Simulation summary

Calculations on Tl<sub>2</sub>SrPbBr<sub>6</sub> (R3) with DFT-PBEsol yield an effective mass of electrons of 1.02 m_0.